- CH3CHCH2N(CH3)CH3(ads) → CH3CHCHN(CH3)CH3(ads) + H(ads) on NiSi(111) with mixed Ni/Si termination: harmonic transition-state theory on RPBE//rev-vdW-DF2 (remark: the barrier may be too low, as DFT didn't follow the whole path) lg(k_fwd/s⁻¹) at 200 °C 4.9, lg(k_fwd/s⁻¹) at 300 °C 6.6, lg(k_fwd/s⁻¹) at 400 °C 7.9, log₁₀(k_−1/s⁻¹), reverse step, per site with θ = 1 for each reacting adsorbate, T = 300 °C 6.9
- the gas-phase dissociative ionization e⁻ + TiF4(C2H4) → TiF3(C2H4) + F⁺ + 2 e⁻: PBE0-D3(BJ)//ωB97X-D3(BJ) (remark: not checked against measurements) thermochemical reaction threshold ΔE(0 K) 22.48 eV
- the gas-phase ion-pair formation e⁻ + GeMe2(NH2) → GeMe2⁺ + NH2⁻ + e⁻: CCSD(T)//ωB97X-D3(BJ) (remark: not checked against measurements) thermochemical reaction threshold ΔE(0 K) 9.76 eV
- ordinary Al–O bond in the vicinity of the interface of amorphous Al2O3 on amorphous InGaZnO4, 0.3 Å into the amorphous InGaZnO4 from interface 1, total charge 0, reaction: among the atoms of Al-O + H2, a step that breaks In-O, Zn-O, Zn-O and H-H and forms Zn-O, Zn-H, Zn-O and O-H: RPBE + transition-state theory with a kT/h prefactor (remark: one path at one site in one model; a more direct path may be much lower; not checked against measurements) log10 k_f (k_f in s⁻¹, ZPE-corrected) at 125 °C -7.8, log10 k_f (k_f in s⁻¹, ZPE-corrected) at 400 °C 0.9, log10 of the backward rate constant in s⁻¹, including ZPE correction, at 125 °C 3.6, log10 of the backward rate constant in s⁻¹, including ZPE correction, at 400 °C 7.6